monoclinic LuYO$_3$ (P2/m, No. 10) was studied in r²SCAN0, where its computed band gap equals 6.81 eV.